## Cu3In2AlO6 (C2/m), (100) surface, 14.1 Å film
revPBE+D3(BJ) results
remark: doubtful: it includes the strain energy of another functional's geometry
specific surface energy: 2.04 J m-2

## InGa3As3Sb (Cm), (010) surface, 6.2 Å film
PBEsol results
specific surface energy: 0.59 J m-2

## Zn2SSe (R3m), (11-20) surface, 5.8 Å film
PBE results
specific surface energy: 0.47 J m-2

## GeSnSTe (R3m, #160), (11-20)-oriented surface, 4.2 Å thin film
LDA results
remark: doubtful: it includes the strain energy of another functional's geometry
specific surface energy: 0.32 J m-2

## Ge₂SiC₃ (Cm, #8), (010)-oriented surface, 4.8 Å thin film
SCAN results
remark: doubtful: it includes the strain energy of another functional's geometry
specific surface energy: 1.27 J m-2

## GaAl2N3 (Imm2), (010) surface, 18.7 Å film
PBE+D3(BJ) results
specific surface energy: 2.71 J m-2

## Ga4AlP5 (Imm2), (100) surface, 5.8 Å film
PBEsol results
remark: doubtful: it includes the strain energy of another functional's geometry
specific surface energy: 0.96 J m-2

## MgO (Fm-3m), (001) surface, 8.4 Å film
rSCAN results
remark: doubtful: it includes the strain energy of another functional's geometry
specific surface energy: 1.11 J m-2
lab value: surface energy = 1.15 J/m² ((001) face, extrapolated to 0 K)

## orthorhombic tridymite (silica) (C222₁, #20), (110)-oriented surface, 4.4 Å thin film
MACE-MPA-0 (machine-learned potential) results
specific surface energy: 0.57 J m-2
lab value: SiO2 (amorphous): mean surface energy = 0.259 J/m² (296 K, heat of solution)

## InAlSc₄N₆ (Pmmn, #59), (010)-oriented surface, 9.4 Å thin film
optB88-vdW results
remark: doubtful: it includes the strain energy of another functional's geometry
specific surface energy: 2.71 J m-2

## Cd₃MgTe₄ (R3m, #160), (11-20)-oriented surface, 11.5 Å thin film
r2SCAN results
remark: doubtful: it includes the strain energy of another functional's geometry
specific surface energy: 0.30 J m-2

## Mg2ZnO3 (Immm), (010) surface, 4.3 Å film
PBE results
specific surface energy: 0.78 J m-2

## Cd₂PI (P3m1, #156), (11-20)-oriented surface, 4.3 Å thin film
PET-OMAD-S+D3(BJ) (machine-learned potential) results
specific surface energy: 0.42 J m-2

## PdPtSi₂ (P2₁/m, #11), (010)-oriented surface, 5.3 Å thin film
vdW-DF-cx results
remark: doubtful: it includes the strain energy of another functional's geometry
specific surface energy: 1.91 J m-2

## In₃PAs₂ (P3m1, #156), (11-20)-oriented surface, 4.3 Å thin film
PBE results
specific surface energy: 0.39 J m-2

## Cu3Au-type Cu₃Pd, (111)-oriented surface, 4.2 Å thin film
MACE-MPA-0 (machine-learned potential) results
specific surface energy: 1.29 J m-2